Simulation summary

Task: estimate the r2SCAN+rVV10 result for PuO2(OH)2 (C2/m).
Answer: atomic volume 11 Å³ per atom

Task: estimate the r2SCAN + spin-orbit coupling result for MgB2O4 (No. 15).
Answer: spin splitting ΔEVB 0.00 meV, linear spin-splitting coefficient for holes 0.00 eV Å, conduction-electron spin splitting 0.00 meV and spin-splitting parameter α of the conduction band 0.00 eV Å

Q: What does HSE06 give for CuBe2GaTe4 (I-42m)?
A: The computed lowest direct bandgap is 2.34 eV, the computed Eg^SOC is 1.35 eV and the computed minimum direct band gap with spin-orbit coupling is 2.06 eV.

Q: What does r²SCAN give for InAgPd3Sr (No. 187)?
A: The Sr 4d contribution to N(EF) in states per eV per Sr atom is 0.27, the Pd 4d contribution to N(EF) in states per eV per Pd atom is 0.18, the Ag 4d contribution to N(EF) in states per eV per Ag atom is 0.051, the In 5s contribution to N(EF) in states per eV per In atom is 0.074 and the In 5p contribution to N(EF) in states per eV per In atom is 0.50.